DFT results

compound & method & reactant Sn-N distance to the leaving group [Å] & total Mayer-Wiberg bond order to the leaving ligand & relaxed force constant of the breaking bond [N/m] & Σq_Bader over the atoms of the leaving ligand, reactant state [e] & vertical bond dissociation energy, electronic energy only [kJ mol⁻¹] \\
\hline
gas-phase reaction Sn(NiPr2)4 → Sn(NiPr2)3 + NiPr2 & PBE0-D3(BJ) & 2.050 & 0.78 & 241 & -0.55 & 271 \\
gas-phase reaction SnMe3(NHEt) → SnMe3 + NHEt & PBE0-D3(BJ) & 2.040 & 0.82 & 254 & -0.57 & 300 \\
the gas-phase reaction SnH3(NH2) → SnH3 + NH2 & PBE0-D3(BJ) & 2.036 & 0.87 & 259 & -0.53 & 316 \\
gas-phase reaction SnCl4(NH3) → SnCl4 + NH3 & PBE0-D3(BJ) & 2.340 & 0.34 & 70 & 0.14 & 112 \\